Calculated properties

## β-Si3N4(0001) with 6.0 OH and 6.0 NH per nm², reaction N-H* + Hf(OtBu)4 → N-Hf(OtBu)3* + tBuOH (Hf(OtBu)4 = tetrakis(tert-butoxo)hafnium), 1.50 nm² cell, gas at 10 Pa
transition-state theory on optB88-vdW//r²SCAN+rVV10 results
remark: r2SCAN+rVV10 missed its lab check on sticking probabilities; a higher saddle may lie on the way; the slab has a lower form; with estimated vibrations
base-10 logarithm of the unimolecular rate constant from the adsorbed state in s⁻¹ at 250 °C: -4.9

## free-standing (-111) slab of monoclinic (P21/c) HfO₂ with 6 cation layers, bare, doped with 1 Zr for Hf per 44 Å² cell, dopants in the second cation layer
LDA on r²SCAN+rVV10 geometries results
remark: not checked against measurements
solution energy (taking up monoclinic ZrO2 and giving off monoclinic HfO2): -0.009 eV per Zr
change in the vacuum level difference across the slab relative to the undoped slab (surface closer to the dopants minus surface farther away): -0.02 eV